Computed values

* reaction Si2H6* → 2 SiH3* on Ir(111) precovered with 2.5 Me-amd per nm², 1.61 nm² cell, Me-amd: N,N'-dimethylacetamidinate: harmonic transition-state theory on optB88-vdW//rev-vdW-DF2 (remark: the same calculation in rev-vdW-DF2 missed its lab check on clean surfaces' barriers; a bond is so stretched that an adsorbate may be little more than its pieces; the path may rise further; only an estimate, as no saddle converged) log10 of the reverse rate coefficient in s⁻¹ per surface site at 300 °C, for unit coverages of the reacting species -21.4
* the reaction CH3CH2OH* → CH2CH2OH* + H* on Mo(110) precovered with 2.9 (CH3)3CN per nm², 1.75 nm² cell: harmonic transition-state theory on RPBE//rev-vdW-DF2 log10 of the reverse rate coefficient in s⁻¹ per surface site at 300 °C, for unit coverages of the reacting species 4.4, log10 of the reactive sticking probability at 300 °C, assuming no blocking by the layer -21.3
* CCHC* → CHC* + C* on O-precovered Rh(211) (19.7 O/nm²), A = 1.07 nm²: harmonic transition-state theory on r²SCAN+rVV10//rev-vdW-DF2 (remark: the same calculation in rev-vdW-DF2 missed its lab check on clean surfaces' barriers; the surface itself rearranges; the layer rearranges into a higher form than its reference, and a lower one may exist; an adsorbed state may be short-lived; the energy of spin polarization is rev-vdW-DF2's; may include a further rebuilding of the surface; the slab's lower magnetic state isn't used) log10 of the reverse rate coefficient in s⁻¹ per surface site at 300 °C, for unit coverages of the reacting species -2.1
* NH3(ads) → NH2(ads) + H(ads) on Me-amd-precovered (3.1 nm⁻²) Ru(0001), 1.59 nm² cell, Me-amd: N,N'-dimethylacetamidinate: harmonic transition-state theory on RPBE//rev-vdW-DF2 log10 of the reverse rate coefficient in s⁻¹ per surface site at 300 °C, for unit coverages of the reacting species -0.3, log10 of the reactive sticking probability at 300 °C, assuming no blocking by the layer -15.3